{"compound": "monoclinic BiCsO2", "space_group": "C2/c", "method": "r2SCAN", "modulus of rigidity [GPa]": 12, "modulus of elasticity in tension [GPa]": 31}
{"compound": "orthorhombic CoTiB3", "space_group": "Cmcm", "method": "r2SCAN", "modulus of rigidity [GPa]": 228, "modulus of elasticity in tension [GPa]": 538}
{"compound": "orthorhombic Pt3Sb2", "space_group": "Ibam", "method": "r2SCAN", "modulus of rigidity [GPa]": 25, "modulus of elasticity in tension [GPa]": 70}
{"compound": "tetragonal NbTi2Si2", "space_group": "P4/mbm", "method": "PBEsol", "modulus of rigidity [GPa]": 112, "modulus of elasticity in tension [GPa]": 276}
{"compound": "monoclinic In6S7", "space_group": "P21/m", "method": "r2SCAN", "modulus of rigidity [GPa]": 22, "modulus of elasticity in tension [GPa]": 57}
{"compound": "tetragonal Li2GeN2", "space_group": "I-42d", "method": "r2SCAN", "modulus of rigidity [GPa]": 61, "modulus of elasticity in tension [GPa]": 155}
{"compound": "monoclinic Mo7CrBr16Cl8", "space_group": "Cm", "method": "r2SCAN+U+rVV10", "modulus of rigidity [GPa]": 6, "modulus of elasticity in tension [GPa]": 16}
{"compound": "orthorhombic Sc2Te", "space_group": "Pnma", "method": "r2SCAN", "modulus of rigidity [GPa]": 42, "modulus of elasticity in tension [GPa]": 106}